Calculated properties

According to r2SCAN, a substitutional Sb impurity at the As site (Sb_As) in zinc-blende indium monoarsenide (uncharged) has a d_Sb–In (4 nearest In) of 2.79 Å.